With HSE06@PBE, we obtain for Be1 S2 Zn1 [P6$_{3}$mc] a computed smallest direct gap of 4.503 eV.
With DFT-PBEsol, we obtain for CsCl-type IrAl a shear modulus (Hill average) of 116.2 GPa, a Young's modulus (Hill average) of 301.6 GPa, an elastic constant C11 of 367.2 GPa, an elastic constant C12 of 188.8 GPa, an elastic constant C44 of 138.7 GPa and a highest zone-centre vibration of the computed cell of 337.1 cm⁻¹.
With DFT-r2SCAN, we obtain for niningerite (MgS) a computed band gap of 3.55 eV.
Calculations on rutile SnO$_{2}$ [P4$_{2}$/mnm] ((001)-plane biaxial strain: +0.75%) with DFT-PBE yield a computed band gap of 0.58 eV. When unstrained SnO2 (P42/mnm) is measured, the band gap is 3.47 eV (298 K).